{"formula": "Ba3ScSn2O9", "sg": "P-3m1", "case": "C substituting for O (next to 2 Sn), 1 in 18", "xc": "r2SCAN", "remark": "doubtful: the average over energy may be far from the value at the Fermi level itself, and can even change the other way", "near-Fermi-level density of states (DOS, window half-width ≈ 0.4 eV) [states/eV per atom]": 0.218}